DFT results

Compound; Space group; Theory; Calculated band gap [eV]
monoclinic Sn₃Zr₂S₇Se₃; Cm, no. 8; HISS; 1.83